Simulation summary

Task: estimate the ωB97M-V//ωB97X-D3(BJ) result for cleavage of the SiH(PH3)–H bond in gas-phase SiH2(PH3) (remark: not checked against measurements).
Answer: bond dissociation energy at 0 K 3.24 eV

Task: estimate the ωB97M-V//ωB97X-D3(BJ) result for the gas-phase dissociative ionization e⁻ + InH3(py) → InH3⁺ (as loosely held pieces) + pyridine + 2 e⁻ (py: pyridine) (remark: not checked against measurements).
Answer: thermochemical threshold energy at 0 K 10.46 eV

Q: What does harmonic transition-state theory on RPBE//rev-vdW-DF2 give for BO_ads → B_ads + O_ads on the (111) surface of rhodium?
A: The log10 of the forward rate constant in s⁻¹ (200 °C) is -15.2, the log10 of the forward rate constant in s⁻¹ (300 °C) is -10.5, the log10 of the forward rate constant in s⁻¹ (400 °C) is -7.3 and the log10 of the backward rate constant in s⁻¹ (300 °C, per site at unit coverages) is 3.0.

Q: What does scalar-relativistic r2SCAN give for an isolated neutral Mn–As atom pair (lowest electronic state identified)?
A: The highest occupied orbital energy (0.25 Å apart) is -4.11 eV, the highest occupied orbital energy (0.3 Å apart) is -4.01 eV, the highest occupied orbital energy (0.35 Å apart) is -4.15 eV, the highest occupied orbital energy (0.4 Å apart) is -5.24 eV, the highest occupied orbital energy (0.45 Å apart) is -5.26 eV and the highest occupied orbital energy (0.5 Å apart) is -5.19 eV.

Q: What does DFT-r2SCAN give for a Ga atom (bonded to 4 O; 3.82 Å from the defect) at an O vacancy (charge +2; the missing O was bonded to 2 In and 2 Zn; nearest metals Zn at 2.4 Å, In at 2.4 Å, In at 2.4 Å, Zn at 2.9 Å and Zn at 3.4 Å) in amorphous oxide with a metal composition of In:Ga:Zn = 1:1:4 (remark: not checked against measurements; a learned potential made the glass; without the cell's charged background, about 0.2 eV higher per unit of positive charge; with the core hole its sign may differ)?
A: The initial-state Ga 1s binding-energy shift (relative to its element's mean in the defect-free film) is -0.19 eV and the initial-state Ga 1s binding-energy shift (relative to the same atom without the defect) is 0.01 eV.

Q: What does optB88-vdW//r2SCAN+rVV10 give for the reaction C3H9Si* + H2O → C3H10Si + OH* at a full inhibitor layer of chlorotrimethylsilane (bound by SiMe3Cl → SiC3H9* + Cl*; 2.0 per nm²) on clean tungsten (110) surface (1.48 nm² periodic slab model) (remark: r2SCAN+rVV10 missed its lab check on layers' densities and losses)?
A: The reaction energy (from the separated reactants to the separated products) is -0.09 eV.

Task: estimate the DFT-r2SCAN result for GaN (space group P6_3mc, no. 186) (wurtzite, [0001] tension under constant 2 GPa hydrostatic tensile stress, other stress components relaxed, stress and strain relative to the hydrostatic state).
Answer: stiffness of the softest long-wavelength acoustic wave (at 12.5% tensile strain) 39.2 GPa

Q: What does DD-PBE0 on HSE06 geometries give for V_Ga in zinc blende GaAs (space group F-43m, no. 216) (charge -1, spin 1, about C3v symmetry, nucleus: Ga with 4 As at 2.43 to 2.48 Å, 4.58 Å from the atom with the most spin, mean of 3 alike) (remark: probably depends on the cell's size; the isotropic part lacks core polarization)?
A: The isotropic ⁶⁹Ga hyperfine coupling a is 4.24 MHz and the axial ⁶⁹Ga hyperfine coupling b (A∥ = a + 2b) is 1.36 MHz.

Task: estimate the DFT-r2SCAN result for a Zn atom (bonded to 4 O; 2.41 Å from the defect) at interstitial H (charge +1; as a hydroxyl; nearest metals Zn at 2.2 Å, Zn at 2.4 Å, Zn at 2.4 Å, Ga at 2.6 Å and Zn at 2.8 Å) in amorphous oxide with a metal composition of In:Ga:Zn = 1:3:6 (remark: not checked against measurements; a learned potential made the glass; includes a lasting rearrangement of the glass; without the cell's charged background, about 0.2 eV higher per unit of positive charge; with the core hole its sign may differ).
Answer: initial-state Zn 1s binding-energy shift (relative to its element's mean in the defect-free film) -0.47 eV and initial-state Zn 1s binding-energy shift (relative to the same atom without the defect) 0.39 eV

Task: estimate the DFT-r2SCAN result for an O atom (bonded to 4 Ga; 3.31 Å from the defect) at interstitial H (charge -1; as a hydroxyl; nearest metals Ga at 2.3 Å, Ga at 2.4 Å, Ga at 2.4 Å, Ga at 2.9 Å and Ga at 3.0 Å) in amorphous Ga-Zn oxide (Ga:Zn = 5:1) (remark: not checked against measurements; a learned potential made the glass; metals trap two of the electrons, and in HSE06 such forms are almost never as stable as charge +1; without the cell's charged background, about 0.2 eV higher per unit of positive charge; with the core hole its sign may differ).
Answer: initial-state O 1s binding-energy shift (relative to its element's mean in the defect-free film) -0.49 eV and initial-state O 1s binding-energy shift (relative to the same atom without the defect) -0.38 eV

Q: What does DFT-r2SCAN give for wz-Al0.75Sc0.25N with O impurities on 6.25% of anion lattice sites, compensated by vacancies on 2.08% of cation lattice sites (zero pressure, one Al35Sc12N45O3 SQS) (remark: not checked against measurements)?
A: The lattice constant a is 3.225 Å and the lattice constant c is 5.012 Å.

Task: estimate the LDA + Kubo-Greenwood on PBEsol geometries result for randomly placed Ni atoms on Si sites in Ni2Si (space group Pnma) (3.1 per 100 lattice sites, or 9% of the Si sites, atoms at rest, averaged over directions) (remark: not checked against measurements).
Answer: residual resistivity 60.1 μΩ cm and residual resistivity per defect concentration 19 μΩ cm per % of sites

Task: estimate the r2SCAN+rVV10 result for the reaction SiHCl3(g) → SiHCl2* + Cl* (dissociative adsorption; SiHCl2 goes to the Ge atom and Cl to the Si atom) at the two atoms of one dimer (bare Si and bare Ge) on otherwise H-terminated Si0.75Ge0.25(001)-(2×1), coherently strained to Si (−1.0% strain) (2.36 nm² simulation cell) (remark: one random arrangement of the alloy).
Answer: length of the new Si-Ge bond in the product 2.37 Å and length of the new Cl-Si bond in the product 2.08 Å

Task: estimate the r2SCAN+rVV10 result for the reaction [C4H12NSi]* + Mo(PhEt)2 → [C4H12NSi]Mo(PhEt)* + PhEt (Mo(PhEt)2 = bis(ethylbenzene)molybdenum) at a full inhibitor layer of bis(dimethylamino)dimethylsilane (bound by SiMe2(NMe2)2 + H* → SiC4H12N* + C2H7N; 1.8 per nm²) on amorphous Al2O3 surface with an OH density of 7.2 nm⁻² (1.11 nm² periodic slab model) (remark: not checked against measurements; crowded by its periodic images; from a constrained structure, not a true saddle; one patch of a glass that a learned potential made; the slab has a lower form).
Answer: activation barrier (from the adsorbed state) 2.13 eV

Task: estimate the r2SCAN+rVV10 result for the reaction O(surface) + Cl2(g) → 2 Cl(surface) + 1/2 O2(g) on Cl-substituted anatase TiO2(101), with 7.8 O/nm² of the initially bare surface replaced by 2 Cl per O (in-plane supercell area: 1.16 nm2) (remark: not checked against measurements; a rebuilt layer, which a real surface needn't reach).
Answer: mean reaction energy (from zero up to this coverage) 0.04 eV

Task: estimate the optB88-vdW//rev-vdW-DF2 result for the reaction Co(cyclo[C(CHCH3)CHCHCHCH])(EtCp)* → Co(EtCp)* + cyclo[C(CHCH3)CHCHCHCH]* on Si-terminated CoSi2(111) (remark: the same calculation in rev-vdW-DF2 missed its lab check; the saddle is mainly another motion than the bond's breaking).
Answer: activation barrier from the adsorbed reactant 1.81 eV

Q: What does scalar-relativistic LDA give for an isolated neutral C–Sc atom pair (most stable electronic state found, E = 0 for the dissociated atoms) (remark: not checked against measurements)?
A: The interaction energy (0.35 Å apart) is 822.5 eV, the interaction energy (0.4 Å apart) is 591.9 eV, the interaction energy (0.45 Å apart) is 440.5 eV, the interaction energy (0.5 Å apart) is 334.7 eV, the interaction energy (0.6 Å apart) is 193.1 eV and the interaction energy (0.7 Å apart) is 107.4 eV.

Task: estimate the r2SCAN+rVV10 result for Pt(MeCp)Me3 adsorbed on fluorinated monoclinic HfO2(001), with 7.6 bridging F per nm² (molecularly adsorbed at 0.95 per nm²) (remark: not checked against measurements; one of several forms of this termination; the surface is metastable, as it has a lower form).
Answer: adsorption energy (negative if bound) -0.96 eV

Task: estimate the DFT-r2SCAN result for heavily Zr-doped In2O3 (Ia-3) with 3.12% substitution on the In sublattice (9.5×10²⁰ cm⁻³) (ordered array of neutral impurities, 6 nearest-neighbor O, pure host's r2SCAN lattice, local symmetry 2, spin-orbit coupling neglected) (remark: not checked against measurements; another form is close in energy, and other methods may prefer it).
Answer: band velocity relative to the undoped band's (corrected for the array's band folding, at the Fermi surface) 0.97, spectral weight kept by the unfolded band (at the Fermi surface) 98 %, share of the band on Zr (at the Fermi surface) 0.4 % and share of the band on the replaced atom before doping (at the Fermi surface) 1.7 %

Q: What does optB88-vdW//PBE0-D3(BJ) give for the gas-phase reaction MoOI4 → MoI4 + O (remark: not checked against measurements)?
A: The reaction enthalpy at 298 K is 525.0 kJ/mol.

Q: What does PBE0-D3(BJ)/SMD//B3LYP-D4 with 12 explicit outer waters give for the dissociation of aqueous [Co(C2H6O7P2)(H2O)4] into H⁺ and [Co(C2H5O7P2)(H2O)4]⁻ (ligand, in any protonation state: 1-hydroxyethane-1,1-diphosphonate) (remark: the same calculation in ωB97M-V/SMD missed its lab check; the method's mean absolute error on like measurements is 2.2 log units)?
A: The pKa at 25 °C is 3.7.

Q: What does ωB97M-V/SMD//B3LYP-D4 give for the second transition state in the aqueous cleavage of the Si-N bond of Si(NH2)3-NH2 (a cluster model of silicon nitride) by H3PO4 with H3O⁺ (3 further explicit waters, etchant at 1 mol/L, its parts already together, associative path; at this point: 4 H transfers)?
A: The Si-N Wiberg bond order (bond to the leaving group) is 0.66, the intrinsic atomic orbital charge on the central Si is 1.76 e and the intrinsic atomic orbital charge on the leaving N is -0.90 e.

Q: What does optB88-vdW//rev-vdW-DF2 give for CHCHCO* + O* → CCHCO* + OH* on Ni(111) (remark: not checked against measurements)?
A: The reaction energy (each species adsorbed separately) is 0.30 eV.

Task: estimate the ωB97M-V//r2SCAN+rVV10 result for SiMe4 adsorbed on 4H-SiC(0001), with one OH on each top Si atom (molecularly adsorbed at 1.02 per nm²) (remark: not checked against measurements; an idealized termination).
Answer: adsorption energy (negative if bound) -0.39 eV